An O atom (neighbours Ga at 1.86 Å (which has 4 O), Ga at 2.04 Å (5 O), In at 2.15 Å (6 O)) in amorphous-phase InGaZnO4 (quenched sample no. 3, free of defects, convolved with a 1 eV broadening function, energies calibrated on the observed peak of ZnO) was studied in LAK with a full core hole on r2SCAN geometries (remark: such values missed their lab check; a learned potential made the glass), where its O K-edge absorption threshold (taken at a cross-section of 0.25 Mb) equals 531.38 eV, its O K-edge XAS centroid (528–548 eV) equals 538.40 eV, its O K-edge XANES peak energy (peak 1 of 2) equals 534.3 eV and its O K-edge photoabsorption peak location (no. 2 of 2) equals 539.4 eV.